Within transition-state theory on ωB97M-V//r2SCAN+rVV10, the reaction AlHMe2 → AlC2H6* + H* (AlHMe2 = hydridodimethylaluminium) on amorphous SiO2 film surface with an areal OH density of 4.1/nm² (in-plane cell area 1.45 nm², pressure of the gas 10 Pa) (remark: r2SCAN+rVV10 missed its lab check on sticking probabilities; one patch of a glass that a learned potential made; the slab has a lower form; with estimated vibrations) is found to have a log₁₀ of the net reaction rate per surface site (s⁻¹) at 150 °C, side reactions ignored of -0.2, a log₁₀ of the net reaction rate per surface site (s⁻¹) at 250 °C, side reactions ignored of -0.1, a log₁₀ of the net reaction rate per surface site (s⁻¹) at 350 °C, side reactions ignored of -0.3 and a log₁₀ of the net reaction rate per surface site (s⁻¹) at 450 °C, side reactions ignored of -0.5.

WF6 adsorbed on a full inhibitor layer of acetic acid (bound by AcOH → C2H3O2* + ½ H2; 7.4 per nm²), less one molecule per cell, on bare W(110) (1.48 nm² cell) was studied in transition-state theory on r2SCAN+rVV10 (remark: not checked against measurements; the adsorbed precursor is ionized, so this holds only at about one per cell; with estimated vibrations), where its Arrhenius E_a for molecular desorption at 400 °C equals 0.97 eV, its log10 of the frequency factor for molecular desorption in s⁻¹ at 400 °C equals 15.5, its log10 k_des (k_des in s⁻¹) for desorption of the intact molecule at 250 °C equals 6.1, its log10 k_des (k_des in s⁻¹) for desorption of the intact molecule at 400 °C equals 8.2 and its log10 k_des (k_des in s⁻¹) for desorption of the intact molecule at 550 °C equals 9.5.

The reaction MoO2Br* + H2 → MoHOBr(OH)* on amorphous Ta2O5 at 4.7 OH per nm² with surface O-MoO2Br* formed via O-H* + MoO2Br2 → O-MoO2Br* + HBr (in-plane cell area 1.27 nm², pressure of the gas 10 Pa) was studied in transition-state theory on HSE06-D3(BJ)//r2SCAN+rVV10 (remark: not checked against measurements; one patch of a glass that a learned potential made; the precursor's own reaction is doubtful; the reference surface relaxed to a lower form; the slab has a lower form; with estimated vibrations), where its decadic logarithm of the rate coefficient in s⁻¹ for reaction out of the adsorbed state at 250 °C equals -4.9.

Within transition-state theory on rev-vdW-DF2//r2SCAN+rVV10, MoO2Cl2 adsorbed on a full inhibitor layer of acetic acid (bound by AcOH → C2H3O2* + ½ H2; 6.7 per nm²), less one molecule per cell, on clean Cu(111) surface (1.48 nm² surface unit cell) (remark: not checked against measurements; a small barrier may precede the bound state; the inhibitors move aside, over an unknown barrier; with estimated vibrations) is found to have an Arrhenius E_a for molecular desorption at 400 °C of 0.86 eV, a log10 k_des (k_des in s⁻¹) for desorption of the intact molecule at 250 °C of 9.1, a log10 k_des (k_des in s⁻¹) for desorption of the intact molecule at 400 °C of 11.0 and a log10 k_des (k_des in s⁻¹) for desorption of the intact molecule at 550 °C of 12.1.

Within r2SCAN+rVV10, the reaction [C4H7O]* + MoF6 → F* + [C4H7O]MoF5* at a full inhibitor layer of butanal (bound by butanal → C4H7O* + ½ H2; 5.9 per nm²) on clean Mo(110) surface (1.54 nm² surface unit cell) (remark: not checked against measurements; other bonds change too) is found to have a ΔE_rxn (separated reactants → adsorbed products) of -1.14 eV.

The reaction Hf(MeCp)2Me2 → Hf(MeCp)2Me* + Me* (Hf(MeCp)2Me2 = dimethylbis(methylcyclopentadienyl)hafnium) on clean Co(0001) surface (1.47 nm² surface unit cell) was studied in r2SCAN+rVV10 (remark: not checked against measurements), where its ΔE_r for forming the adsorbed products from the non-interacting reactants, with the surface annealed equals -2.22 eV.

The reaction NiCp2 → Ni(C5H5)* + C5H5* (NiCp2 = bis(cyclopentadienyl)nickel) at a full inhibitor layer of aniline (bound by aniline → C6H6N* + ½ H2; 1.9 per nm²), less one molecule per cell, on bare Ru(0001) (1.57 nm² cell) was studied in rev-vdW-DF2//r2SCAN+rVV10 (remark: not checked against measurements; a higher saddle may lie on the way; from a constrained structure, not a true saddle), where its transition-state level, with the zero of energy at the separated reactants equals -3.08 eV, its activation barrier relative to the adsorbed state equals 0.14 eV and its increase in TS energy caused by the inhibitor, relative to the uninhibited surface, each at its best site equals 0.46 eV.

Within transition-state theory on optB88-vdW//r2SCAN+rVV10, the reaction O-H* + HfCl4 → O-HfCl3* + HCl at a full inhibitor layer of (dimethylamino)trimethylsilane (bound by SiMe3(NMe2) + H* → SiC3H9* + C2H7N; 3.4 per nm²), less one molecule per cell, on OH/H-terminated Si(100)-(2×1) (one of each per dimer, all OH on the same side of the dimer row) (in-plane cell area 1.18 nm², pressure of the gas 10 Pa) (remark: not checked against measurements; from a constrained structure, not a true saddle; with estimated vibrations) is found to have an activation energy for reaction out of the adsorbed state from the Arrhenius equation at 250 °C of 0.99 eV, a decadic logarithm of the rate coefficient in s⁻¹ for reaction out of the adsorbed state at 250 °C of 3.6 and a log10 of the probability of reaction per gas-surface collision at 250 °C of -4.3.